r²SCAN+rVV10 and r²SCAN gives AgMgInSe3 (space group Cm) a Fröhlich polaron constant α of conduction electrons of 0.381, a polaron binding energy E_pol (electron) of 11 meV, a polaron effective mass m*_p (electron) of 0.14 m_e, a Fröhlich α (holes) of 1.20, a hole polaron binding energy of 34 meV and a h⁺ polaron eff. mass of 1.2 m_e.

DFT-r2SCAN predicts that Na2In2SiS6 (space group Cc) has a Fröhlich polaron constant α of conduction electrons of 1.53, a polaron binding energy E_pol (electron) of 47 meV, a polaron effective mass m*_p (electron) of 0.53 m_e and an averaged LO-phonon energy E_LO of 30 meV.

DFT-r2SCAN gives Li8Ta2O9 (space group P-1) a Fröhlich polaron constant α of conduction electrons of 3.94, a polaron binding energy E_pol (electron) of 342 meV and an averaged LO-phonon energy E_LO of 81 meV.

r²SCAN+rVV10 and r²SCAN predicts that C5H10ErNO8 (space group P21) has a Fröhlich polaron constant α of conduction electrons of 9.72, a Fröhlich α (holes) of 12.4 and an averaged LO-phonon energy E_LO of 47 meV.

DFT-r2SCAN gives CaGe(PO4)2 (space group C2/c) a Fröhlich polaron constant α of conduction electrons of 2.85, a polaron binding energy E_pol (electron) of 205 meV, a polaron effective mass m*_p (electron) of 1.3 m_e, a Fröhlich α (holes) of 5.06, a hole polaron binding energy of 376 meV and an averaged LO-phonon energy E_LO of 69 meV.

DFT-r2SCAN predicts that YBi2O4I (space group P4/mmm) has a Fröhlich polaron constant α of conduction electrons of 1.22, a polaron binding energy E_pol (electron) of 51 meV, a polaron effective mass m*_p (electron) of 0.29 m_e and an averaged LO-phonon energy E_LO of 42 meV.

r²SCAN+rVV10 and r²SCAN gives SrI2 (space group Pnma) a Fröhlich polaron constant α of conduction electrons of 2.86, a polaron binding energy E_pol (electron) of 53 meV, a polaron effective mass m*_p (electron) of 1.2 m_e, a Fröhlich α (holes) of 3.54, a hole polaron binding energy of 66 meV and a h⁺ polaron eff. mass of 2.3 m_e.

r²SCAN+rVV10 and r²SCAN predicts that CaYCuTe2Se (space group Cmcm) has a Fröhlich polaron constant α of conduction electrons of 1.14, a polaron binding energy E_pol (electron) of 28 meV, a polaron effective mass m*_p (electron) of 0.75 m_e, a Fröhlich α (holes) of 0.969, a hole polaron binding energy of 24 meV and a h⁺ polaron eff. mass of 0.56 m_e.

DFT-r2SCAN predicts that Li7NbO6 (space group R3) has a Fröhlich polaron constant α of conduction electrons of 5.94, a Fröhlich α (holes) of 4.26, a hole polaron binding energy of 378 meV and an averaged LO-phonon energy E_LO of 84 meV.

r²SCAN+rVV10 and r²SCAN gives BaAg2SiSe4 (space group I222) a Fröhlich polaron constant α of conduction electrons of 0.906, a polaron binding energy E_pol (electron) of 16 meV, a polaron effective mass m*_p (electron) of 0.26 m_e, a Fröhlich α (holes) of 1.15, a hole polaron binding energy of 20 meV and a h⁺ polaron eff. mass of 0.44 m_e.

DFT-r2SCAN gives Hf2Pd2AlSb (space group I-42d) a Fröhlich polaron constant α of conduction electrons of 0.187, a polaron binding energy E_pol (electron) of 4.7 meV, a polaron effective mass m*_p (electron) of 0.56 m_e, a Fröhlich α (holes) of 0.270, a hole polaron binding energy of 6.8 meV and a h⁺ polaron eff. mass of 0.90 m_e.

DFT-r2SCAN predicts that CaYAlO4 (space group I4mm) has a Fröhlich polaron constant α of conduction electrons of 2.45, a polaron binding energy E_pol (electron) of 172 meV, a polaron effective mass m*_p (electron) of 0.98 m_e, a Fröhlich α (holes) of 3.82, a hole polaron binding energy of 282 meV and an averaged LO-phonon energy E_LO of 68 meV.